Au7K3 [Cmmm, no. 65] by Ziman's formula (on r2SCAN's electron-phonon coupling, with PBEsol's spin-orbit correction) -> temperature coefficient of the phonon-limited resistivity at 300 K (r2SCAN, with any spin-orbit correction) 0.338 % per K
Br3SbSr3 [Pm-3m, no. 221] by r2SCAN+rVV10 -> average volume per atom 37 A^3/atom
Au3Cd2K(221) surface [Cmcm, no. 63] by DFT-r2SCAN (remark: perhaps lowered by a distortion) -> surface energy 0.6 J m⁻²
PrRhIn4 [Cmcm], (010) surface by r2SCAN+rVV10 -> surface energy 1.2 J m⁻²
zinc-blende AlAs [F-43m], (110) surface by r2SCAN+rVV10 -> surface energy 1.0 J m⁻²
GeRb2S3 [C2/m, no. 12] by r2SCAN+rVV10 -> lattice thermal conductivity along the most conductive direction at 300 K (BTE, r2SCAN) 0.87 W/mK
Bi2MgNb2O9 [I4/mmm, no. 139] by r2SCAN+rVV10 -> average volume per atom 13 A^3/atom
AlB2Fe6 [Immm, no. 71] by phonons alone in PBEsol, with the spins held in order, at 300 K -> electronic mean free path ℓ (300 K, phonon scattering only) 5.3 nm, phonon-limited electrical resistivity at 300 K 59.52 micro-ohm cm
Ca2NdTaO6 [Pc] by DD-RSH-CAM (remark: 4f levels left out) -> calculated VBM–CBM gap 7.4 eV
In2Se2S [I41md] by DFT-HSE06 -> calculated min. direct gap 2.33 eV
Au2S2Sr [I4_1/amd, no. 141] by HSEsol -> net spin moment 0.0 μ_B/atom
rock-salt ScSe [Fm-3m] by phonons alone in r2SCAN, at 300 K -> electronic mean free path ℓ at T = 300 K calculated with r²SCAN 1.8 nm
NiRhSn4 [P4/mmm, no. 123] by DFT-r2SCAN -> ρ(300 K) 14 micro-ohm cm
Co3Si2Zr [C2/m, no. 12] by DFT-r2SCAN -> bulk modulus B 180 GPa
orthorhombic MgGeN2 [Pna21] by G₀W₀@r2SCAN -> calculated direct–fundamental quasiparticle gap difference (G₀W₀, electron–hole interaction neglected) 0.00 eV
Pt5HgP [P4/mmm] by DFT-r2SCAN -> net spin moment 0.0 μ_B/atom